Computed values

ThMo6S8 in R-3, gap: G0W0, wavelength: 589, thickness: 100; r2SCAN with independent particles and G0W0's gap, at long wavelengths; index of refraction n(λ → ∞) at the independent-particle level 4.03; static birefringence Δn (IPA) 0.234
alpha-silicon nitride, gap: HSE06, wavelength: 589, thickness: 500; r2SCAN with independent particles and HSE06's gap, at long wavelengths; index of refraction n(λ → ∞) at the independent-particle level 1.96; static birefringence Δn (IPA) 0.011; vs measured: refractive index = 2.1 (α, single crystal)